rutile SnO₂ in P4₂/mnm, (100) slab, 4.8 Å thick layer by DFT (LDA) => ionization potential 8.34 eV [observed: SnO2 (P42/mnm): ionisation energy 7.9 eV]
Mg₂AsCl in R3m, (112̄0) slab, 8.7 Å thick layer by hybrid DFT (HSE06) => electron affinity 4.09 eV